Calculated properties

According to PBEsol, the (11-20) L11 CuNi surface (6.2-Å-thick slab) has a density of states within about 0.2 eV of the Fermi level of 1.248 states/eV per atom.
At the PBE level, ZrN (zirconium nitride) [P6_3/mmc] shows a density of states within about 0.2 eV of the Fermi level of 0.264 states/eV per atom.
At the r2SCAN level, the (100) rutile vanadium dioxide surface [P4_2/mnm] (4.5-Å-thick slab) shows a density of states within about 0.2 eV of the Fermi level of 0.334 states/eV per atom, a spin polarisation near the Fermi level of 100 % and a largest spin moment on one atom of 0.820 μB.
At the PBEsol level, the (11-20) surface plane of MnCo intermetallic [P-6m2] (6.1-Å-thick slab) (remark: doubtful) shows a density of states within about 0.2 eV of the Fermi level of 1.987 states/eV per atom.